Simulation summary

compound & symmetry & case & method & remark & density of states within about 0.2 eV of the Fermi level [states/eV per atom] \\
\hline
L21 TiRu2Al(110) & - & 17.0 Å thin film & DFT-PBEsol & - & 0.754 \\
TiVGeSi3(100) & C2, no. 5 & 8.3 Å thin film & PBE+rVV10L & - & 0.652 \\
Mo4Ag(010) & Fmmm, no. 69 & 6.6 Å thin film & DFT-PBE & - & 0.936 \\
LaPd2Sb2(100) & P4/nmm, no. 129 & 7.0 Å thin film & r2SCAN+rVV10 & doubtful & 0.485 \\